Calculated properties

Within r2SCAN+U, tetragonal BaLa₂Ni₂O₆ in I4/mmm is found to have a magnetic moment of 0.00 μB/atom.
monoclinic Tl₂ZnI₄ in P2₁ was studied in r2SCAN+rVV10, where its magnetic moment equals 0.00 μB/atom.
TmPaTc2 in Fm-3m was studied in DFT (r2SCAN) (remark: 4f moments left out), where its magnetic moment equals 0.00 μB/atom.
Within r2SCAN+rVV10, trigonal CaSn₂Se₃ in P-3m1 is found to have a magnetic moment of 0.00 μB/atom.